DFT results

Within DFT-r2SCAN, Ti₃W intermetallic [P2₁/m, #11] is found to have a theoretical density of 8.09 g/cc, an energy above the lowest-energy combination of other phases of 69 meV atom⁻¹, a cohesive energy of 5.46 eV atom⁻¹ and a DOS at the Fermi level of 1.42 per eV per atom.
Within DFT-HSE06, PbSb2O6-type manganese antimonate is found to have an ω_max(Γ) in HSE06 without LO-TO splitting of 679 1/cm, a band strength A of the most intense infrared absorption with the HSE06 hybrid functional of 2286 km/mol per formula unit, a volume-normalised total infrared band strength at the HSE06 level of 53.21 km/mol per Å³, a HSE06 IR intensity ratio I_max/ΣI of 39 % and a strongest IR-active phonon frequency from the HSE06 hybrid functional of 530 1/cm.
Within DFT-r2SCAN, Fe₃Ir₅ intermetallic [Cmmm, #65] is found to have a cell volume per atom of 13.6 Å3/atom.
BaSn₃S₄ (barium tin sulfide) [Pm, #6] was studied in DFT-r2SCAN, where its ΔHf equals -0.96 eV atom⁻¹.
Within DFT-PBEsol, BaCaPb [Pnma] (carriers: electrons, per-atom: 0.05) is found to have a superconducting transition temperature at a doping of 0.05 electrons per atom of 0.5 K, a critical temperature for superconductivity in anisotropic theory under n-type doping of 0.05 electrons per atom of 0.5 K, an e-ph coupling parameter at an excess electron concentration of 0.05 per atom of 0.43 and an α²F-weighted log-average phonon energy with 0.05 extra electrons per atom of 7.4 meV.
Within DFT-HSE06, bismuth orthoborate (BiBO₃) [P2₁/c, #14] is found to have a computed smallest direct band-gap energy Eg,dir of 4.48 eV.
SrCa₃O₄ (strontium calcium oxide) [Pm3̄m, #221] was studied in Boltzmann equation in r2SCAN, where its off-diagonal share of κ_lat at 300 K with the r2SCAN meta-GGA equals 3.29 %, its κph anisotropy ratio (max/min, 300 K, r2SCAN-BTE) equals 1.00, its r2SCAN BTE phonon thermal conductivity κph in the direction of poorest heat conduction at 300 K equals 10.97 W m-1 K-1, its mean relative phonon linewidth at 300 K (r2SCAN) equals 2.9 % and its κl,avg (300 K, phonon BTE, r2SCAN) equals 10.97 W m-1 K-1.
Within r2SCAN+D4, Au₂Sb₃ (gold antimonide) [P6₃/mmc, #194] is found to have a G of 26 GPa and a tensile modulus of 72 GPa.